{"compound": "[MnBr(H2O)5]⁺ dissolved in water", "system": "octahedral structure, 2S + 1 = 6", "method": "ωB97M-V/SMD//B3LYP-D4 with 12 explicit outer waters", "total intrinsic atomic orbital charge on the outer waters [e]": 0.37}